Simulation summary

Al2 O8 P1 Sb1 (#16) | PBE+D3(BJ) | density: 3.094 g cm⁻³ | mean nearest-neighbor separation: 1.725 Å | lattice parameter along the a axis: 4.818 Å | lattice parameter b: 5.382 Å | c-axis lattice parameter: 6.928 Å | average distance from the Sb site to its 4 nearest neighbors: 1.928 Å
tetrataenite (NiFe), initial space group Cmmm | DFT (PBEsol) | density: 8.844 g cm⁻³ | mean nearest-neighbor separation: 2.467 Å | lattice parameter along the a axis: 2.467 Å | c-axis lattice parameter: 3.534 Å | closest interatomic contact involving nickel: 2.467 Å; vs measured: a = 2.533, c = 3.582 Å (tetrataenite, X-ray diffraction); NiFe (tetrataenite, P4/mmm): density = 8.275 g/cm³ (calculated from cell)
rhombohedral CrCl3 (R-3) | rVV10 | density: 2.946 g cm⁻³ | mean nearest-neighbor separation: 2.367 Å | lattice parameter along the a axis: 6.015 Å | c-axis lattice parameter: 17.09 Å | average distance from the Cl site to its 2 nearest neighbors: 2.368 Å; vs measured: a = 5.942, c = 17.333 Å (rhombohedral, single crystal, hexagonal axes, below 240 K transition, X-ray diffraction); CrCl3 (phase not stated): density = 2.8 g/cm³
Ga4Te2SeS (Pm) | DFT (PBE) | density: 4.549 g cm⁻³ | mean nearest-neighbor separation: 2.504 Å | lattice parameter along the a axis: 6.209 Å | lattice parameter b: 4.022 Å | c-axis lattice parameter: 9.430 Å | angle β between the conventional lattice vectors a and c: 90.72 °
rock-salt HfC (Fm-3m), -0.8% biaxial strain in the (001) plane | DFT (PBE) | density: 12.77 g cm⁻³ | mean nearest-neighbor separation: 2.305 Å | min. Hf–1NN distance: 2.305 Å | longest center-to-vertex distance in the Hf coordination polyhedron: 2.332 Å | perpendicular strain ε_⊥ along the (001) normal: 0.351 %; vs measured: unstrained HfC (cubic, Fm-3m): density = 12.3 g/cm³ (293 K)
Li2 Nb1 Se6 Ta1 (#146) | DFT (PBEsol) | density: 5.907 g cm⁻³ | mean nearest-neighbor separation: 2.484 Å | lattice parameter along the a axis: 6.537 Å | c-axis lattice parameter: 34.71 Å | average distance from the Se site to its 4 nearest neighbors: 2.621 Å
Ba1 Hf1 Mg1 O6 Ti1 (#216) | DFT (PBEsol) | density: 6.288 g cm⁻³ | mean nearest-neighbor separation: 2.135 Å | lattice parameter along the a axis: 7.996 Å | average distance from the Mg site to its 12 nearest neighbors: 2.827 Å
Al2 Ga1 In1 S6 (#8) | DFT (PBE) | density: 3.179 g cm⁻³ | mean nearest-neighbor separation: 2.310 Å | lattice parameter along the a axis: 17.98 Å | lattice parameter b: 3.649 Å | c-axis lattice parameter: 6.989 Å | angle β between the conventional lattice vectors a and c: 101.0 °
S2 Sn1 (#227) | DFT (PBEsol) | density: 4.391 g cm⁻³ | mean nearest-neighbor separation: 2.570 Å | lattice parameter along the a axis: 10.34 Å | average distance from the Sn site to its 6 nearest neighbors: 2.570 Å; vs measured: S2 Sn1 (berndtite (beta), P-3m1): density = 4.46 g/cm³
Cd1 S2 Zn1 (#156) | DFT (PBEsol) | density: 4.588 g cm⁻³ | mean nearest-neighbor separation: 2.372 Å | lattice parameter along the a axis: 3.935 Å | c-axis lattice parameter: 6.528 Å | closest interatomic contact involving cadmium: 2.484 Å
Ga8Se5S3 (Pm) | PBE+D3(BJ) | density: 4.635 g cm⁻³ | mean nearest-neighbor separation: 2.401 Å | lattice parameter along the a axis: 6.409 Å | lattice parameter b: 3.703 Å | c-axis lattice parameter: 15.83 Å | angle β between the conventional lattice vectors a and c: 90.33 °
Ge1 Si7 (#8) | DFT (PBEsol) | density: 2.737 g cm⁻³ | mean nearest-neighbor separation: 2.356 Å | lattice parameter along the a axis: 14.37 Å | lattice parameter b: 3.850 Å | c-axis lattice parameter: 6.666 Å | angle β between the conventional lattice vectors a and c: 117.6 °